## orthorhombic La₂Ir₂Ga (Cmce)
r2SCAN results
formation energy from the elements: -0.82 eV atom⁻¹